When selenium-site arsenic (next to 3 In) in GaInSeTe in No. 156 (site fraction 1/8) is calculated with PBE+D3(BJ) (remark: doubtful: the moment doesn't fit the electron count, so bands are partly filled on this k-mesh), the net μ_spin per cell is 0.685 μB and the largest single-site spin moment (m_max) is 0.048 μB. We ran GGA-PBEsol on oxygen-site nitrogen (4-fold site) in M-yttrium niobate (x_N = 6.25%) and found that its net μ_spin per cell is 1 μB and its largest single-site spin moment (m_max) is 0.491 μB. We ran GGA-PBEsol on a neutral indium monovacancy (site 2 of 2) in InN3ScY in No. 156 (36 atoms/cell) (remark: doubtful: the moment doesn't fit the electron count, so bands are partly filled on this k-mesh) and found that its net μ_spin per cell is 1.936 μB and its largest single-site spin moment (m_max) is 0.250 μB. We ran GGA-PBE on zirconium-site tantalum in HZO in No. 50 (site fraction 1/4) and found that its net μ_spin per cell is 0.970 μB and its largest single-site spin moment (m_max) is 0.683 μB.